* orthorhombic AuSb₄ (Ccce, orthorhombic): r2SCAN+rVV10 (remark: doubtful: it includes the strain energy of another functional's geometry) formation enthalpy 0.2 eV/atom
* melonite (NiTe₂): r²SCAN (remark: doubtful: it includes the strain energy of another functional's geometry) formation enthalpy -0.2 eV/atom [expt.: formation enthalpy -21 kcal/mol (298 K)]
* ordered InTe₀.₅Se₀.₅, 2D sheet: PBE (remark: doubtful: it includes the strain energy of another functional's geometry) formation enthalpy -0.4 eV/atom
* NbWMo6 (Pmmm), 2 + 2 superlattice: PBE formation enthalpy 0.0 eV/atom
* monoclinic RuPtIr₂Co₂ (Pm, monoclinic), 2/2 SL: LDA formation enthalpy 0.1 eV/atom
* cubic CsSnBr₃ (Pm-3m, cubic): LDA formation enthalpy -1.5 eV/atom
* trigonal ordered Zn₀.₅Cd₀.₅Se₀.₅Te₀.₅ (P3m1, trigonal), 1/1 SL: PBEsol formation enthalpy -0.5 eV/atom
* monoclinic ordered Mg₀.₅Cd₀.₂₅Zn₀.₂₅Se (C2/m, monoclinic): r²SCAN formation enthalpy -1.0 eV/atom
* hexagonal WRu₂Co (P-6m2, hexagonal): MACE-MPA-0 (machine-learned potential) formation enthalpy 0.1 eV/atom
* hexagonal TaNb₅C₃N₃ (P-62m, hexagonal), 2/2 SL: rSCAN (remark: doubtful: it includes the strain energy of another functional's geometry) formation enthalpy -1.0 eV/atom
* cuprite-type Ag₂O: PBEsol+D3(BJ) (remark: doubtful: it includes the strain energy of another functional's geometry) formation enthalpy 0.1 eV/atom [expt.: formation enthalpy -30.6 kJ/mol (298 K)]
* monoclinic ordered Mg₀.₂₅Cd₀.₂₅Zn₀.₅O (Pm, monoclinic), 2/2 SL: PBEsol formation enthalpy -1.7 eV/atom
* BaSrMg4Bi4 (P-3m1), 1 + 1 superlattice: PBE formation enthalpy -0.6 eV/atom
* tetragonal CuAgIn₂S₄ (P-4m2, tetragonal), 1/1 SL: LDA formation enthalpy -0.6 eV/atom
* tetragonal Mo₂Co₃Pt₃ (P-4m2, tetragonal): PBEsol (remark: doubtful: it includes the strain energy of another functional's geometry) formation enthalpy 0.0 eV/atom
* rhombohedral TaMoW₆ (R-3m, rhombohedral), 2/2 SL: PBE formation enthalpy -0.1 eV/atom
* rhombohedral CoNiGe₄ (R-3m, rhombohedral): PBEsol formation enthalpy -0.2 eV/atom
* tetragonal ordered Mg₀.₂₅Cd₀.₇₅Se₀.₅S₀.₅ (P-42m, tetragonal), 2/2 SL: MACE-MPA-0 (machine-learned potential) formation enthalpy -0.8 eV/atom
* ZnCdHg2S2Te2 (P3m1), 2 + 2 superlattice: PET-OMat-S (machine-learned potential) formation enthalpy -0.3 eV/atom
* monoclinic YHO₂ (P2₁/m, monoclinic): PBE (remark: doubtful: it includes the strain energy of another functional's geometry) formation enthalpy -2.7 eV/atom
* monoclinic ordered TaAs₀.₅P₀.₅ (Cm, monoclinic): WC (remark: doubtful: it includes the strain energy of another functional's geometry) formation enthalpy -0.8 eV/atom
* trigonal ordered Sn₀.₅Ge₀.₅SSe (P3m1, trigonal), 2/2 SL: PET-MAD-S 1.6+D3(BJ) (machine-learned potential) formation enthalpy -0.4 eV/atom
* ordered In₀.₅Ga₀.₅Te, 2D sheet: PET-OMAD-S+D3(BJ) (machine-learned potential) formation enthalpy -0.1 eV/atom
* orthorhombic TiNiCo₂Si₂ (Pmc2₁, orthorhombic), 1/1 SL: PBE (remark: doubtful: it includes the strain energy of another functional's geometry) formation enthalpy -0.6 eV/atom